## tetragonal Be5Sb2Te4 [No. 119], interstitial hydrogen (H_i)
the study of a defect (r2SCAN+rVV10, against HSE06's band edges) results
mid-gap defect formation energy in the most favourable chemical-potential limit: 1.87 eV

## monoclinic Mg2CdTe3 [No. 9], lithium dopant on a magnesium site (Li_Mg)
the study of a defect (r2SCAN+rVV10, against HSE06's band edges, with one trapped carrier's self-interaction removed) results
mid-gap defect formation energy in the most favourable chemical-potential limit: 0.19 eV

## BaTiSi3O9 [P-6c2], interstitial H
the study of a defect (r2SCAN, against HSE06's band edges, with one trapped carrier's self-interaction removed) results
mid-gap defect formation energy in the most favourable chemical-potential limit: 0.57 eV

## antifluorite Be2C, boron dopant on a carbon site (B_C)
the study of a defect (r2SCAN, against HSE06's band edges) results
mid-gap defect formation energy in the most favourable chemical-potential limit: 0.67 eV

## rhombohedral Li2MgHf2N4 [No. 166], missing nitrogen atom (v_N)
the study of a defect (r2SCAN, against HSE06's band edges) results
mid-gap defect formation energy in the most favourable chemical-potential limit: 0.23 eV

## monoclinic ordered Rb0.5K0.5CuTe [No. 8], interstitial hydrogen (H_i)
the study of a defect (r2SCAN, against HSE06's band edges, with one trapped carrier's self-interaction removed) results
mid-gap defect formation energy in the most favourable chemical-potential limit: 0.93 eV

## monoclinic NaLi2BO3 [No. 11], missing oxygen atom (v_O)
the study of a defect (r2SCAN, against HSE06's band edges) results
mid-gap defect formation energy in the most favourable chemical-potential limit: 1.40 eV

## rhombohedral YCu2ScTe2Se2 [No. 160], interstitial hydrogen (H_i)
the study of a defect (r2SCAN, against HSE06's band edges) results
mid-gap defect formation energy in the most favourable chemical-potential limit: 1.34 eV